Compound; Space group; System; Theory; Remark; Result
Cs2Cu2TiTe4; C222; -; HSE; -; calculated minimum direct band gap 2.01 eV
Mg2OSe; Pmmn; -; HSE; -; calculated energy band gap 3.57 eV
KCuZrTe3; Cmcm; -; HSE; without spin-orbit coupling; calculated energy band gap 0.22 eV
U2Co3Si(21-30); P63/mmc; -; r²SCAN; -; surface energy per unit area 2.30 J/m^2
α-strontium aluminate; -; -; HSE; -; magnetization M 0.00 Bohr magnetons per atom
TlIBr; I4/mmm; carriers: electrons; HSE; -; "me* (HSE06, lightest direction) 0.30 m_e; HSE06 conduction-band effective mass in the heavy-mass direction 1.77 m_e; assured electron DOS mass mde calculated with the HSE06 hybrid functional 0.87 m_e; electron complexity factor (HSE06) 1.5; assured electron complexity factor (HSE06) 1.5; minimum vertical separation between the two lowest conduction bands near the CBM (HSE06) 2 eV"
Nb5Sb4; I4/m; -; phonons alone in r2SCAN, at 300 K; -; r2SCAN electron mean free path at 300 K 5.1 nm
SrP8(111); P-1; -; r²SCAN; -; surface energy per unit area 0.56 J/m^2